Zn_Si in silicon carbodiimide nitride (space group Aea2) was studied in HSE06 (remark: this charge state isn't settled), where its shortest Zn–N bond length, q = -4 equals 1.94 Å and its distance of the Zn atom from the lattice site, charge -4 equals 0.17 Å.